Computed values

r2SCAN predicts that GeSi5Ti2W (space group C2) has a density of states within about 0.4 eV of the Fermi level of 0.285 states/eV per atom and an energy of mixing from Ti2WGe6 and Ti2WSi6 in the C222 structure of 16.55 meV/atom. SCAN gives ordered Sn0.375Si0.625 (space group R3) a density of states within about 0.4 eV of the Fermi level of 0.195 states/eV per atom. Experiment gives Fe (Im-3m) an ordered moment of 2.18 μB (for Fe, net of 3d and 4s parts, neutron diffraction). PBE gives alpha-iron a density of states within about 0.4 eV of the Fermi level of 0.933 states/eV per atom, a spin polarisation near the Fermi level of 31.78 % and a largest spin moment on one atom of 2.181 μB. PBEsol gives Ga3Sn (space group Cm) a density of states within about 0.4 eV of the Fermi level of 0.293 states/eV per atom.